DFT results

Q: What does r2SCAN with half a core hole give for an O atom (of a hydroxyl; neighbours Ga at 1.98 Å (which has 5 O), In at 2.21 Å (5 O), In at 2.54 Å (6 O); H at 0.975 Å; 0.98 Å from the defect) at interstitial H (charge +1; as a hydroxyl; nearest metals Ga at 2.5 Å, In at 2.7 Å, In at 2.8 Å, Ga at 3.1 Å and In at 3.1 Å) in am-InGaZnO4 (smeared by 1 eV, energy axis anchored to the peak position measured for ZnO) (remark: such values missed their lab check; a learned potential made the glass)?
A: The O K-edge absorption onset at a cross section of 0.25 Mb is 534.10 eV, the center of mass of the O K-edge XAS spectrum between 528 and 548 eV is 539.66 eV, the O K-edge XAS peak position (1st of 2 peaks) is 538.3 eV and the position of the 2nd of 2 oxygen K-edge absorption peaks is 543.3 eV.